| Crystal | Space group | Functional | Result |
|---|---|---|---|
| Cu2HgS (copper mercury sulfide) | No. 122 | DFT-r2SCAN | electron mass (in the ab plane) 0.39 m_e; electron mass (along c) 0.25 m_e |
| YScO4 | No. 8 | DFT-r2SCAN | distance to the next valence band 0.03 eV |
| KYCu2Sb2 | P-3m1 | r2SCAN+rVV10 | mean Bader basin volume (K) 22.4 Å³; mean Bader basin volume (Y) 15.9 Å³; mean Bader basin volume (Cu) 19.2 Å³; mean Bader basin volume (Sb) 37.0 Å³ |
| MnInTaO6 | P42nm | r2SCAN+U | electron density of states mass 1.7 m_e; effective density of conduction states at 300 K 5.6e+19 per cm³; distance to the next conduction band of its spin 0.03 eV; hole mass 1.9 m_e; hole density of states mass 1.8 m_e; effective density of valence states at 300 K 6.2e+19 per cm³ |
| BaPdGe3 (barium palladium germanide) | No. 107 | DFT-r2SCAN | formation energy -0.6 eV/atom |
| Al2SnSe4 (aluminum tin selenide) | No. 66 | r2SCAN + spin-orbit coupling | valence spin splitting 0.00 meV; valence spin splitting coefficient α 0.00 eV Å; conduction spin splitting 0.00 meV; conduction spin splitting coefficient α 0.00 eV Å |
| Ba2SnBi4 intermetallic | No. 139 | r2SCAN+rVV10 | resistivity times mean free path along worst axis 34.4 ×10⁻¹⁶ Ω m² |
| Ag2N11H3 | No. 14 | DFT-r2SCAN | bulk over shear modulus 2.88; longitudinal sound speed 3.24 km/s; transverse sound speed 1.58 km/s; mean sound speed 1.77 km/s; Debye temperature 230 K; minimum lattice thermal conductivity 0.68 W/(m K) |
| Li4GaOsO6 (lithium gallium osmium oxide) | No. 5 | DFT-r2SCAN | electrons per atom (filled shells, O 2p) 5.1; band centre from the valence band top (filled shells, O 2p) -3.56 eV |
| Ba3Pt2In intermetallic | No. 14 | DFT-r2SCAN | mean Bader charge (Ba) 1.15 e; mean Bader charge (Pt) -1.65 e; mean Bader charge (In) -0.13 e |
| PmO2H | No. 11 | DFT-r2SCAN | mean electron effective mass 0.49 m_e |
| Hf2Ni2Cu | Immm | DFT-r2SCAN | permittivity at 633 nm (ε1) -3.3; permittivity at 633 nm (ε2) 22 |
| Y2Pd3AgGe4 (yttrium palladium silver germanide) | No. 115 | DFT-r2SCAN | bulk modulus 117 GPa |
| Ag2MnCl4 | I-42m | DFT-HSE06 | calculated least direct gap 3.66 eV |
| C14H12Br4 | No. 2 | DFT-HSE06 | calculated least direct gap 3.45 eV; calculated band gap with spin-orbit coupling 3.15 eV |
| RhAuBi3 | P21/c | r2SCAN+rVV10 | nearest neighbours (Rh–Bi) 2.70 Å; nearest neighbours (Au–Bi) 2.81 Å |
| ScAg3Au intermetallic | No. 8 | DFT-r2SCAN | electrons per atom (filled shells, Sc 3d) 1.9; band centre from the Fermi level (filled shells, Sc 3d) -2.31 eV; electrons per atom (filled shells, Ag 4d) 9.8; band centre from the Fermi level (filled shells, Ag 4d) -5.05 eV; electrons per atom (filled shells, Au 5d) 9.7; band centre from the Fermi level (filled shells, Au 5d) -4.80 eV |
| Au4In3Sn intermetallic | No. 25 | DFT-r2SCAN | unscreened plasma energy of free electrons 6.78 eV; least unscreened plasma energy over polarisations 5.92 eV; lowest plasmon 11.57 eV; plasmonic quality −ε1/ε2 at 633 nm 1.1; sunlight absorbed by an opaque piece 20 %; daylight through a 10 nm film 16 % |
| Hf2MnPd intermetallic | No. 225 | DFT-r2SCAN | plasma frequency 4.60 eV; rms Fermi velocity 3.75 ×10⁵ m/s; resistivity times mean free path 9.21 ×10⁻¹⁶ Ω m² |
| CaIrGe (calcium iridium germanide) | No. 14 | DFT-r2SCAN | field gradient Vzz (Ca) -1.40 ×10²¹ V/m²; field gradient's asymmetry (Ca) 0.35; quadrupole coupling size (Ca) 1.38 MHz; highest NQR line (Ca) 0.293 MHz; field gradient Vzz (Ge) -9.42 ×10²¹ V/m²; field gradient's asymmetry (Ge) 0.85 |
| Sr2ErPaBi4 intermetallic | No. 10 | r2SCAN+rVV10 shifted to the HSE06 gap | refractive index at long wavelengths 4.14; electronic permittivity 17.1; refractive index at 589 nm 3.55; birefringence at long wavelengths 0.475; birefringence at 589 nm 0.674; onset of direct absorption at 1 per μm 0.53 eV |
| Mg14NiCrO16 (magnesium nickel chromium oxide) | No. 47 | DFT-r2SCAN | mean spins with what they induce (Ni) 1.74 μB; mean spins with what they induce (Cr) 3.76 μB |
| Ni3Li2AsO8 | No. 148 | r2SCAN+U | calculated least direct gap 1.03 eV |
| Cs5At2Cl3 | No. 12 | r2SCAN+rVV10 | formation energy -2.0 eV/atom |